Simulation summary

Task: estimate the HISS result for the complex formed by an oxygen vacancy defect and tin on the hafnium site in monoclinic HfO2 (3-fold Hf-coordinated O site, mean distance 2.08 Å, total magnetic moment 1 μB for q = +1 and 0 μB for q = 0) (remark: one charge is never the lowest (negative U); the host also self-traps holes; such values missed their lab check).
Answer: 0 K emission peak width (FWHM) for capture of a VBM hole by the 0 charge state 0.51 eV